At the r2SCAN+rVV10 level, tetragonal C16H24AgKN4O12 (space group I4/m) shows a conduction-band density-of-states effective mass of 23 m0, a conduction-band effective DOS at 300 K of 2.7e+21 cm⁻³, a splitting between the lowest and second-lowest conduction bands of 2.24 eV, a hole eff. mass of 10 m0, a m_h* (DOS) of 7.0 m0 and a valence-band effective DOS at 300 K of 4.6e+20 cm⁻³.
At the r2SCAN+U level, tetragonal calcium magnesium manganese oxide CaMg14MnO16 (space group P4/mmm) shows a conduction-band density-of-states effective mass of 0.36 m0, a conduction-band effective DOS at 300 K of 5.5e+18 cm⁻³, an energy offset of the next same-spin conduction band of 1.18 eV, a hole eff. mass of 3.5 m0, a m_h* (DOS) of 6.8 m0 and a valence-band effective DOS at 300 K of 4.5e+20 cm⁻³.
At the r2SCAN+rVV10 level, double perovskite Cs2KScCl6 shows a conduction-band density-of-states effective mass of 11 m0, a conduction-band effective DOS at 300 K of 8.8e+20 cm⁻³, a splitting between the lowest and second-lowest conduction bands of 0.00 eV, a hole eff. mass of 3.0 m0, a m_h* (DOS) of 10 m0 and a valence-band effective DOS at 300 K of 8.5e+20 cm⁻³.
At the r2SCAN level, hexagonal potassium zinc oxide K6ZnO4 (space group P63mc) shows a conduction-band density-of-states effective mass of 0.49 m0, a conduction-band effective DOS at 300 K of 8.6e+18 cm⁻³, a splitting between the lowest and second-lowest conduction bands of 1.67 eV, a hole eff. mass of 34 m0, a m_h* (DOS) of 26 m0 and a valence-band effective DOS at 300 K of 3.3e+21 cm⁻³.
At the r2SCAN+rVV10 level, monoclinic HgGaAlSe2S2 (space group C2) shows a conduction-band density-of-states effective mass of 0.21 m0, a conduction-band effective DOS at 300 K of 2.4e+18 cm⁻³, a splitting between the lowest and second-lowest conduction bands of 1.88 eV, a hole eff. mass of 0.70 m0, a m_h* (DOS) of 0.73 m0 and a valence-band effective DOS at 300 K of 1.6e+19 cm⁻³.
At the r2SCAN+rVV10 level, triclinic C14H12ClNO2 (space group P-1) shows a conduction-band density-of-states effective mass of 12 m0, a conduction-band effective DOS at 300 K of 1e+21 cm⁻³, a splitting between the lowest and second-lowest conduction bands of 0.06 eV, a hole eff. mass of 6.7 m0, a m_h* (DOS) of 8.1 m0 and a valence-band effective DOS at 300 K of 5.8e+20 cm⁻³.
According to r2SCAN+U, BiNiO3 (space group P21/m) has a conduction-band density-of-states effective mass of 5.3 m0, a conduction-band effective DOS at 300 K of 3e+20 cm⁻³, an energy offset of the next same-spin conduction band of 0.01 eV, a hole eff. mass of 3.8 m0, a m_h* (DOS) of 6.8 m0 and a valence-band effective DOS at 300 K of 4.5e+20 cm⁻³.
According to r2SCAN+rVV10, NpIBrF (space group R3m) has a conduction-band density-of-states effective mass of 20 m0, a conduction-band effective DOS at 300 K of 2.3e+21 cm⁻³, an energy offset of the next same-spin conduction band of 0.08 eV, a separation between the spin-up and spin-down conduction band minima of 0.72 eV, a hole eff. mass of 36 m0 and a m_h* (DOS) of 20 m0.
According to r2SCAN+rVV10, RaDyAgS3 (space group C2/m) has a conduction-band density-of-states effective mass of 0.50 m0, a conduction-band effective DOS at 300 K of 9e+18 cm⁻³, a splitting between the lowest and second-lowest conduction bands of 0.55 eV, a hole eff. mass of 0.78 m0, a m_h* (DOS) of 1.2 m0 and a valence-band effective DOS at 300 K of 3.5e+19 cm⁻³.
At the r2SCAN+rVV10 level, monoclinic C10H8HgI2N2S2 (space group C2/c) shows a conduction-band density-of-states effective mass of 6.3 m0, a conduction-band effective DOS at 300 K of 4e+20 cm⁻³, a splitting between the lowest and second-lowest conduction bands of 0.00 eV, a hole eff. mass of 2.2 m0, a m_h* (DOS) of 7.3 m0 and a valence-band effective DOS at 300 K of 4.9e+20 cm⁻³.
According to r2SCAN+rVV10, hexagonal ordered W0.75Mo0.25Te2 (space group P-6m2) has a conduction-band density-of-states effective mass of 2.2 m0, a conduction-band effective DOS at 300 K of 8.1e+19 cm⁻³, a splitting between the lowest and second-lowest conduction bands of 0.11 eV, a hole eff. mass of 0.90 m0, a m_h* (DOS) of 1.5 m0 and a valence-band effective DOS at 300 K of 4.5e+19 cm⁻³.
According to r2SCAN+U, Ag2CuFeF7 (space group C2/c) has a conduction-band density-of-states effective mass of 16 m0, a conduction-band effective DOS at 300 K of 1.6e+21 cm⁻³, an energy offset of the next same-spin conduction band of 0.29 eV, a hole eff. mass of 13 m0, a m_h* (DOS) of 17 m0 and a valence-band effective DOS at 300 K of 1.7e+21 cm⁻³.
At the r2SCAN+rVV10 level, tetragonal Rb2OsCl4F2 (space group I4/mmm) shows a conduction-band density-of-states effective mass of 20 m0, a conduction-band effective DOS at 300 K of 2.2e+21 cm⁻³, an energy offset of the next same-spin conduction band of 0.00 eV, a hole eff. mass of 2.3 m0, a m_h* (DOS) of 3.5 m0 and a valence-band effective DOS at 300 K of 1.7e+20 cm⁻³.
At the r2SCAN level, low-temperature monoclinic BaBiO3 (space group P21/c) shows a conduction-band density-of-states effective mass of 0.34 m0, a conduction-band effective DOS at 300 K of 5e+18 cm⁻³, a splitting between the lowest and second-lowest conduction bands of 0.00 eV, a hole eff. mass of 0.68 m0, a m_h* (DOS) of 3.0 m0 and a valence-band effective DOS at 300 K of 1.3e+20 cm⁻³.
According to r2SCAN, Li2B10H10 (space group P6422) has a conduction-band density-of-states effective mass of 3.7 m0, a conduction-band effective DOS at 300 K of 1.8e+20 cm⁻³, a splitting between the lowest and second-lowest conduction bands of 0.00 eV, a hole eff. mass of 42 m0, a m_h* (DOS) of 20 m0 and a valence-band effective DOS at 300 K of 2.2e+21 cm⁻³.
At the r2SCAN+rVV10 level, trigonal TlBeSbCl6 (space group P3) shows a conduction-band density-of-states effective mass of 6.0 m0, a conduction-band effective DOS at 300 K of 3.7e+20 cm⁻³, a splitting between the lowest and second-lowest conduction bands of 0.33 eV, a hole eff. mass of 6.0 m0, a m_h* (DOS) of 8.7 m0 and a valence-band effective DOS at 300 K of 6.4e+20 cm⁻³.